Calculations on a surface Al atom (bonded to 3 O, and to C and Zn of the adsorbate; level with the adsorbate-free surface's top heavy atom) beside intact adsorbed ZnEt2 on Al2O3 (amorphous, bare surface) (adsorbate coverage of 0.90 per nm²) with r2SCAN ΔSCF on r2SCAN+rVV10 geometries (remark: its lab check passed, but had no case like this; one small patch, and a learned potential made the glass; at best metastable, as a reacted form is lower; a bond of the surface opens) yield a core-level Al 2p3/2 binding-energy shift (relative to the substrate's own line) of -1.25 eV, an initial-state part of the Al 2p3/2 shift (relative to the substrate's own line) of -1.36 eV and a final-state (screening) part of the Al 2p3/2 shift (relative to the substrate's own line) of 0.11 eV.
With PBEsol ΔSCF on r2SCAN+rVV10 geometries, we obtain for an Al atom (bonded to 3 C, and to F of the surface) of intact adsorbed AlMe3 on AlN(0001) slab with three F adatoms per four first-layer Al atoms (adsorbate coverage of 1.00 per nm²) (remark: its lab check passed, but had no case like this; the slab has an unscreened polarization field; the slab's own field lowers the top's lines by roughly 0.55 eV against the substrate's; a bond of the surface opens) a core-level Al 2p3/2 binding-energy shift (relative to the substrate's own line) of 0.73 eV.